According to revTPSS, barium zinc fluoride (Cmc21, orthorhombic) has an isotropic shear modulus of 24.5 GPa, an isotropic Young's modulus of 64.3 GPa, an isotropic Poisson's ratio of 0.312, an elastic constant C11 of 133 GPa, an elastic constant C12 of 41.4 GPa and an elastic constant C13 of 62.5 GPa.